According to OFR2, HfTiZr2S2Se6 (space group Pm) (1 + 1 superlattice) has a m_h* (harmonic average over directions) of 0.300 m_0 and an optical transition energy (median) of 2.399 eV.

According to r2SCAN+D3(BJ), SnGeSe4 (space group P222_1) (4 + 4 superlattice) has an optical transition energy (median) of 4.960 eV.

According to DFT-HSE06, Pd3CuIn (space group C2/c) has a ΔE_f of -0.51 eV per atom.

At the DFT-HSE06 level, AgCuCoSn (space group Pmmm) shows a ΔE_f of 0.33 eV per atom.

At the M05 level, LiAuS (space group Cmcm) shows a calculated band gap of 2.91 eV.

According to DFT-r2SCAN, In2BrCl (space group P4/mmm) (1 + 1 superlattice) has an electron effective mass of 0.30 m_0.

At the WC level, Ti6AlSn (space group P-3m1) (2 + 2 superlattice) (remark: doubtful: it includes the strain energy of another functional's geometry) shows a ΔE_f of -0.30 eV per atom.

According to PET-OMat-S (machine-learned potential), Fe3Co3Ni2 (space group P2/c) (2 + 2 superlattice) has an isotropic shear modulus μ (Hill approximation) of 63.03 GPa, a Young's modulus (Voigt–Reuss–Hill average) of 168.1 GPa, a VRH Poisson's ratio of 0.333, a longitudinal sound velocity v_l (polycrystalline) of 5.418 km/s, a transverse wave speed c_T in a polycrystalline solid of 2.709 km/s and a θ_D^el of 404.9 K.

At the DFT-PBEsol level, rhombohedral perovskite KNbO3 shows an electron effective mass of 0.67 m_0.

According to DFT-HSE06, TiO2 (space group I4_1/amd) has an electron effective mass of 0.91 m_0. Experiment gives TiO2 (anatase, I41/amd) an electron mass of 1 m_e (smallest effective mass, slightly oxygen-deficient).

At the DFT-r2SCAN level, GdInO3 (space group P3m1) (1 + 1 superlattice) shows a m_h* (harmonic average over directions) of 0.985 m_0 and a maximum local spin moment of 6.748 μ_B.

According to DFT-r2SCAN, W2Rh4CuNi (space group P4/nmm) (2 + 2 superlattice) has an atomic volume of 13.6 Å³/atom.

At the PET-OMat-S (machine-learned potential) level, CoCuPtAl2 (space group Pmm2) (1 + 1 superlattice) shows a ΔE_f of -0.36 eV per atom.

At the LAK level, Mg2C3 (space group C2/m) shows a photon energy at which the absorption coefficient reaches 10 μm⁻¹ of 3.198 eV, an optical reflectivity at a wavelength of 589 nm of 23.69 %, a refractive index n (λ = 589 nm) of 2.897, an extinction coefficient at 589 nm of 0.000, a refractive index n (λ = 193 nm) of 1.343 and an extinction coefficient at 193 nm of 1.219.

According to HISS, an atomically thin sheet of GaAlSeS (two layers, turned 180°, Se over Se) has a calculated band gap of 2.50 eV.

At the TM level, Cu4Ge2Se3S3 (space group Pmm2) (2 + 2 superlattice) shows a calculated band gap of 0.00 eV.

At the DFT-HSE06 level, K2Al2SeS3 (space group Cm) shows a m_h* (harmonic average over directions) of 0.682 m_0.

According to MACE-MPA-0 (machine-learned potential), PdRhAl4 (space group P4/mmm) (1 + 1 superlattice) has a B_0 of 107 GPa.

According to DFT-r2SCAN, VAgAu (space group Cm) (1 + 1 superlattice) has an atomic volume of 16.3 Å³/atom.

At the rSCAN level, AlYAg2 (space group Fm-3m) shows a near-Fermi-level density of states (DOS, window half-width ≈ 0.4 eV) of 0.376 states/eV per atom.

At the mBEEF level, MnSeS (space group P-3m1) (2 + 2 superlattice) shows a magnetization M of 1.00 μB/atom.

According to DFT-r2SCAN, Hf4PdCu (space group Cmmm) has a lattice constant a of 4.485 angstrom, a lattice constant b of 11.26 angstrom, a unit-cell edge length c of 4.480 angstrom, a density ρ of 12.97 g/cc, a mean nearest-neighbour distance of 2.860 angstrom and a mean separation ⟨d⟩ between hafnium and its 12 closest neighbors of 3.028 angstrom.

According to DFT-r2SCAN, TaMn2B (space group Cmcm) (remark: doubtful: it includes the strain energy of another functional's geometry) has a ΔE_f of -0.28 eV per atom.

At the DFT-r2SCAN level, Ir2Co3Ni3 (space group Pmm2) (1 + 1 superlattice) shows a near-Fermi-level density of states (DOS, window half-width ≈ 0.4 eV) of 0.877 states/eV per atom, a spin polarization around the Fermi energy of -44.62 % and a maximum local spin moment of 2.051 μ_B.

According to r2SCAN+rVV10, MgAlB4 (space group P6/mmm) (2 + 2 superlattice) has a calculated band gap of 0.00 eV. Experimentally, MgAlB4 (phase not stated) has a band gap of 0 eV (a metal, no gap).

According to DFT-PBEsol, MgSc2O (space group R-3m) has an atomic volume of 16.9 Å³/atom.

According to DFT-PBEsol, CaNiSnGe2 (space group I4mm) has an atomic volume of 19.7 Å³/atom.

At the DFT-HSE06 level, YLuGe2 (space group Pmma) (1 + 1 superlattice) shows a ΔE_f of -0.93 eV per atom.

According to TPSS, TaAu4Ag (space group P4/mmm) (remark: doubtful: it includes the strain energy of another functional's geometry) has a ΔE_f of -0.07 eV per atom.

According to DFT-r2SCAN, CuAgCd10 (space group P4/mmm) (1 + 1 superlattice) has a near-Fermi-level density of states (DOS, window half-width ≈ 0.4 eV) of 0.346 states/eV per atom.

According to r2SCAN+rVV10, Ni5CuIn2 (space group R-3m) has a ΔE_f of -0.03 eV per atom.

According to DFT-PBEsol, CdCN2 (space group R-3m) has a calculated band gap of 2.28 eV.